Simulation summary

Mg2Sc2Ir4B [I4/mmm], (101) surface, 9.4 Å film by DFT (PBEsol) -> surface energy σ 1.65 J/m2
CoNi3 [R-3m] by EAM (force field) -> longitudinal acoustic velocity (polycrystalline average) 5.673 km s⁻¹, transverse sound velocity vt of the polycrystalline aggregate 2.992 km s⁻¹, Debye temperature (elastic) 448.4 K
AlB2-type yttrium diboride [P6/mmm], Na substituting for Y (NaY), 1 of 8 replaced by DFT (r2SCAN) -> lattice parameter a 3.273 angstrom, c 3.884 angstrom, average bond length at the dopant site (12 nearest neighbors) 2.724 angstrom, volumetric strain based on volume per atom -1.134 %
ordered Sn0.4Ge0.2Si0.4 (001) [C2/m], H-terminated 11.5 Å slab by DFT (PBEsol) -> z_max − z_min of the non-H nuclei in the slab 10.35 angstrom, shortest distance between non-H atoms 2.357 angstrom
TiAg8 [I4/mmm] by HSEsol -> calculated energy gap 0.00 eV
Cd1 Hg4 Se1 Te4 [Imm2] by DFT (r2SCAN) -> lattice parameter a 4.605 angstrom, b-axis length 4.607 angstrom, c 32.26 angstrom, density ρ 7.299 g/cm³, mean NN distance 2.800 angstrom, smallest interatomic separation 2.719 angstrom
ordered CdS0.4Se0.6 [R3m] by vdW-DF3-opt2 -> calculated energy gap 0.39 eV
L10 AuCu [P4/mmm], Ge substituting for Au, 1 in 16 by HSE12 (remark: doubtful: it relaxed to a cell whose proportions differ from the given one's by over 8%) -> density of electronic states g(E) within roughly 0.4 eV on either side of the Fermi level 0.215 states/eV per atom
Ir4 Ni1 Rh4, (110) surface slab, ≈11-Å-thick layer, indices in the ordered crystal's lattice basis by HISS -> calculated energy gap 0.00 eV
Ag1 Al1 Ru1 Ti1 [I-4m2], neutral Ag antisite on the Ti site (AgTi), 36-atom supercell by DFT (PBEsol) -> density of electronic states g(E) within roughly 0.4 eV on either side of the Fermi level 0.510 states/eV per atom
Al4 Co1 Pt2 (0001) [R-3m], 13.5 Å thick film by hybrid DFT (HSE06) -> density of electronic states g(E) within roughly 0.2 eV on either side of the Fermi level 0.123 states/eV per atom
Ag1 Cu8 (10-11) [R-3], 11.3 Å thick film by PET-MAD-S 1.6 (machine-learned potential) -> surface energy σ 1.84 J/m2